formula & symmetry & case & theory & remark & result \\
\hline
aluminum nitride (AlN) & - & pair made of the aluminum vacancy and substitutional sulfur on the nitrogen site, charge -1, spin 1/2, about C1 symmetry, nucleus: Al with 3 N at 1.86 to 1.88 Å and 1 S at 2.23 Å, 5.16 Å from the atom with the most spin & HSE06 & rough, as it's sensitive to the k-mesh; the isotropic part lacks core polarization & principal ²⁷Al hyperfine value (smallest in size) 1.59 MHz; principal ²⁷Al hyperfine value (middle in size) 1.62 MHz; principal ²⁷Al hyperfine value (largest in size) 6.21 MHz \\
CdMg$_{3}$Te$_{4}$ & #215 & substitutional germanium on the cadmium site, an ordered alloy, with the pure elements as reservoirs & rev-vdW-DF2 with HSE06 band edges & not checked against measurements & formation energy with Fermi level in mid gap 1.34 eV; most stable charge with Fermi level in mid gap 0.00 e \\
reaction ScCp2Cl* → ScCpCl* + (Cp)* on Al/Sc-terminated Al3Sc(111) precovered with 10.3 Sc per nm² & - & 2.03 nm² cell & rev-vdW-DF2 & the program warned about an electronic state; DFT didn't follow the whole path & Sc-C distance in the transition state (breaking bond) 2.47 Å; magnitude of the transition state's imaginary frequency (rigid slab) 122 cm-1; zero-point correction to the forward barrier -0.12 eV \\
an O vacancy near the interface of orthorhombic HfO2(100) on amorphous Al2O3 & - & 5.1 Å into the amorphous Al2O3 from interface 2, at a site bonded to 3 Al & r2SCAN & one site in one model; a lower structure may be missing; the same calculation in HSE06 missed its lab check & transition level above valence band of orthorhombic HfO2 (+2/0) 2.49 eV \\
monoclinic HfO2 & P21/c & C on O's site next to Sn on Hf's site, on the O site with 3 Hf neighbours at a mean 2.08 Å, net spin 2 μB at charge 0 and 1 μB at charge -1, in a metastable form at charge -1 & DD-r2SCAN & one charge is never the lowest (negative U); the spin is unsure & mass-weighted displacement ΔQ between the charge states (0/-1) 2.55 amu^½ Å; largest displacement of an atom between the charge states (0/-1) 0.14 Å \\
clean Ir(111) single-crystal surface & - & ordered monolayer of the alkyne C8H6 (R-C≡CH → RCC* + ½ H2, R = phenyl), 4.49 molecules per nm², 2 per cell & rev-vdW-DF2 & not checked against measurements; a thicker slab probably binds a little more strongly & reaction energy per molecule (from the uncoated surface and the gas, negative if favourable) -1.97 eV; reaction energy per area (from the uncoated surface and the gas, negative if favourable) -8.8 eV/nm² \\
β-silicon nitride & - & substitutional potassium on the silicon site, charge -3, K relaxed off the site, like an interstitial beside a vacancy, no free-carrier scattering, 1e20 defects/cm³, averaged over directions & r2SCAN + T-matrix and Boltzmann transport & this method missed its lab check on dopants that give free carriers; the defect's scattering is probably a little low; this method makes the pure crystal's conductivity far too high; rough, as a distortion around the defect is nearly unstable & lattice thermal conductivity at 300 K (free paths limited by boundaries to 20 nm) 15.2 W/(m K); lattice thermal conductivity at 300 K (free paths limited by boundaries to 100 nm) 27.7 W/(m K); lattice thermal conductivity at 300 K (free paths limited by boundaries to 1000 nm) 48.0 W/(m K) \\
beta-Ga2O3 & C2/m & Ir on Ga's site, charge +1, spin 1/2, on the Ga site with 6 O at a mean 2.00 Å, about Cs symmetry, nucleus: Ir with 6 O at 1.95 to 2.04 Å, part of the defect and with the most spin & PBEsol on HSE06 geometries & transition-metal guests' couplings missed their lab check; the orbital term is left out, and may be large; the isotropic part lacks core polarization & axial ¹⁹³Ir hyperfine coupling b (A∥ = a + 2b) -20.2 MHz \\